r²SCAN+rVV10 predicts that C₂₀H₁₆Cd₂N₁₀O₁₆ in P-1, #2 has a convex hull distance ΔE_hull of 388 meV/atom, an energy of cohesion of 4.85 eV atom⁻¹ and a mass density of 2.34 g/cm^3.